RPBE run on FeB4 (Pnnm, #58), at a pressure of 2.5 GPa finished: electronic density of states near the Fermi level (within about 0.2 eV) = 0.342 states/eV per atom
r²SCAN run on MnWO4 (P2/c, #13), alternating spin-up and spin-down (001) planes finished: computed bandgap energy = 1.31 eV
GGA-PBEsol run on InNaO (P4/mmm, #123) finished: lowest optical-branch frequency at the BZ center (negative for an imaginary mode) = 91.79 cm^-1
GGA-PBE run on Ag2In (P6_3/mmc, #194) finished: crystal density = 9.257 g/cm3, mean nearest-neighbour (NN) spacing = 2.837 angstrom, lattice constant a = 4.837 angstrom, lattice parameter c = 5.853 angstrom, first-shell ⟨d⟩ at the Ag site = 3.073 angstrom
GGA-PBEsol run on ordered Cd0.2Hg0.8Se (I-4m2, #119) finished: crystal density = 7.534 g/cm3, mean nearest-neighbour (NN) spacing = 2.654 angstrom, lattice constant a = 4.346 angstrom, lattice parameter c = 30.56 angstrom, average nearest-neighbor distance at the 4-coordinate Hg site = 2.660 angstrom
vdW-DF-cx run on ZrTa2Nb2N5 (R-3m) finished: mean atomic volume = 10.9 Å^3/atom
PBE+D3(BJ) run on 2H-WSe2, (0001) in-plane biaxial strain of +4.5%, no out-of-plane cell relaxation (remark: doubtful) finished: εs = 13.5 [measured: unstrained WSe2 (P63/mmc): static permittivity = 16 (in the basal plane)]
GGA-PBEsol run on Ca2TiNbO6 (P4/mmm, #123) finished: crystal density = 4.372 g/cm3, mean nearest-neighbour (NN) spacing = 2.088 angstrom, lattice constant a = 3.918 angstrom, lattice parameter c = 7.842 angstrom, average nearest-neighbor distance at the 12-coordinate Ca site = 2.775 angstrom
GGA-PBE run on GeS, sheet, +1.5% in-plane biaxial strain finished: mean nearest-neighbour (NN) spacing = 2.419 angstrom, thickness excluding van der Waals radii = 2.544 angstrom, shortest bond length from S to its first coordination sphere = 2.419 angstrom, longest S bond length in the first coordination shell = 2.479 angstrom
GGA-PBEsol run on SnC2O6 (C222) finished: crystal density = 3.670 g/cm3, mean nearest-neighbour (NN) spacing = 1.439 angstrom, lattice constant a = 4.435 angstrom, unit-cell parameter b = 8.840 angstrom, lattice parameter c = 5.510 angstrom, average nearest-neighbor distance at the 4-coordinate C site = 1.389 angstrom
r²SCAN+D3(BJ) run on AuAg2Cu2In7 (P2, #3), biaxial ε∥ = -1%, (001) plane finished: electronic density of states near the Fermi level (within about 0.4 eV) = 0.343 states/eV per atom
GGA-PBE run on TiSi2O6 (C222, #21) finished: enthalpy of formation = -2.86 eV/atom